Simulation summary

compound & space group & functional & result \\
\hline
NaTi3Ru3AlTe & I-4m2 & r²SCAN & formation energy -0.8 eV/atom \\
Fe2AlGeSi & Pmma & r²SCAN & density 6.29 g/cm³; energy above competing phases 82 meV/atom; cohesive energy 4.43 eV/atom; states at Fermi level 0.44 per eV per atom \\